Simulation summary

Cl diffusion along the coincidence interface of Ir(111) with bcc Ta(110), matched at 6:5 surface cells, rotated by 19.5°, Ta strained by 0.8% and -1.3% / r2SCAN meta-GGA (remark: this method missed its lab check; an idealized interface; metastable, as the host can rebuild around the defect) / migration energy of the Cl–vacancy pair on Ir sites along [-101] 2.87 eV / migration energy of the Cl–vacancy pair on Ir sites along [1-21] 3.15 eV